Calculated properties

bare MgO(100), surface Mg atom (bonded to 5 O, and to O of the adsorbate; 0.1 Å above the adsorbate-free surface's top heavy atom) beside intact adsorbed MeOH, coverage 0.71 per nm² by PBEsol ΔSCF on r2SCAN+rVV10 geometries => Mg 2p3/2 relative binding energy (substrate line set to zero) 0.58 eV